{"formula": "Pt10LiPdAg4", "sg": "Cmmm", "xc": "r²SCAN", "remark": "doubtful", "density of states within about 0.4 eV of the Fermi level [states/eV per atom]": 0.793}